Computed values

Task: estimate the PBEsol result for F3 Lu1 in P-3m1 (+4.5% [1-100]/[11-20] shear strain).
Answer: mean distance to the nearest neighbour 2.187 Å, shortest distance from Lu to its first shell of neighbours 2.135 Å and longest distance from Lu to its first shell of neighbours 2.326 Å